Computed values

[PET-MAD corrected by r2SCAN+rVV10, by classical dynamics] AgNbMoS4 in Cmcm, #63, element: Ag, temperature: 600, vacancies: 0: log tracer diffusion coefficient of Ag (or its upper limit) at 600 K in the perfect crystal = -4.58 log₁₀ of cm²/s, log10 of Ag's ionic conductivity (or its upper limit) at 600 K in the perfect crystal, in dynamics under a potential corrected by DFT = 0.17 S/cm, activation energy of Ag's diffusion in the perfect crystal, in dynamics under a potential corrected by DFT = 0.16 eV
[PET-MAD corrected by r2SCAN, by classical dynamics] orthorhombic Ag2SO4, element: Ag, temperature: 600, vacancies: 0 (remark: an upper limit): log tracer diffusion coefficient of Ag (or its upper limit) at 600 K in the perfect crystal = -7.80 log₁₀ of cm²/s, log10 of Ag's ionic conductivity (or its upper limit) at 600 K in the perfect crystal, in dynamics under a potential corrected by DFT = -3.00 S/cm
[PET-MAD corrected by r2SCAN+rVV10, by classical dynamics] Ag4Hf3S8 in P4332, element: Ag, temperature: 600, vacancies: 0: log tracer diffusion coefficient of Ag (or its upper limit) at 600 K in the perfect crystal = -5.32 log₁₀ of cm²/s, log10 of Ag's ionic conductivity (or its upper limit) at 600 K in the perfect crystal, in dynamics under a potential corrected by DFT = -0.51 S/cm, activation energy of Ag's diffusion in the perfect crystal, in dynamics under a potential corrected by DFT = 0.25 eV